First-principles data

Formula  Space group  Case  Method  Remark  Result
a single Cr adatom at a close-packed step of Cu(100)  -  -  transition-state theory on RPBE with r²SCAN+rVV10's prefactor  the same calculation in r2SCAN+rVV10 missed its lab check on barriers  rate per path of hopping along the step's foot (25 °C) 3.5e+08 s⁻¹; rate per path of hopping along the step's foot (100 °C) 2.2e+09 s⁻¹; rate per path of hopping along the step's foot (250 °C) 1.7e+10 s⁻¹; rate per path of hopping along the step's foot (400 °C) 5.4e+10 s⁻¹
Y₂O₃ glass  -  reaction Y-O + HCl → Y-Cl + H-O of one molecule with one Y-O bond, lowest found in a search over such bonds  r²SCAN on r²SCAN+rVV10 geometries  the same calculation in r2SCAN+rVV10 missed its lab check on reaction energies; a learned potential made the glass; the search is unsure in glasses with a metal; the attacked bond doesn't fully break; includes a lasting rearrangement of the glass; includes a settling of the glass itself  reaction energy (from the free gas and the empty glass, negative if favourable) -1.93 eV
scission by aqueous H₂PO₄⁻ of the Ti–N bond in a Ti(OH)₃-NHTi(OH)₃ cluster modeling the oxidized surface of titanium nitride  -  3 further explicit waters, etchant at 1 mol/L, a path on which the metal first binds the new group  ωB97M-V/SMD//B3LYP-D4  this method missed its lab check; includes the metal's uptake of water; the metal may hold too few waters; forms with a further bridge, which can be much lower, were left out  electronic energy of the product complex relative to the separated reactants -190.2 kJ/mol
tetragonal Ta₄N₅  I4/m  Hᵢ, another low site, H next to 1 N, 1.22 Å from the nearest ideal N site  r2SCAN  -  vibrational energy ħω of H in the fixed host (lowest of three modes) 117 meV; vibrational energy ħω of H in the fixed host (middle of three modes) 117 meV; vibrational energy ħω of H in the fixed host (highest of three modes) 393 meV